DFT results

[HSE06+D3] MgSnSi2O6 (R3), sheet, 3 layers: calculated bandgap energy = 2.53 eV
[HSE06+D3(BJ)] GaAlSe3 (#36): calculated bandgap energy = 1.76 eV
[HSE] Mg4CoRh3Si2 (Amm2): calculated bandgap energy = 0.00 eV
[HSE] InAl4Sb5 (I-4): calculated bandgap energy = 1.75 eV